{"compound": "Ga3Al2As5", "space_group": "Cm", "system": "Ge substituting for Ga (site 1 of 3), 1 in 9", "method": "r²SCAN", "lattice constant a [angstrom]": 6.992, "lattice parameter b [angstrom]": 4.035, "unit-cell parameter c [angstrom]": 16.50, "average bond length at the dopant site (4 nearest neighbors) [angstrom]": 2.508, "volume change per atom [%]": 1.074}
{"compound": "Al2 As1 Sb1", "space_group": "R3m", "system": "tin replacing antimony, substituted fraction x = 1/7", "method": "r²SCAN", "lattice constant a [angstrom]": 4.172, "unit-cell parameter c [angstrom]": 20.78, "average bond length at the dopant site (4 nearest neighbors) [angstrom]": 2.611, "volume change per atom [%]": -0.064}
{"compound": "Pb1 Sn1 Te2", "space_group": "Pmma", "method": "PBEsol", "lattice constant a [angstrom]": 7.804, "lattice parameter b [angstrom]": 4.415, "unit-cell parameter c [angstrom]": 7.607}
{"compound": "Ti1 W1", "space_group": "Cmmm", "system": "hafnium replacing titanium, doped with 25% hafnium", "method": "LDA", "lattice constant a [angstrom]": 3.139, "lattice parameter b [angstrom]": 4.527, "unit-cell parameter c [angstrom]": 4.449, "average bond length at the dopant site (8 nearest neighbors) [angstrom]": 2.738, "volume change per atom [%]": 3.473}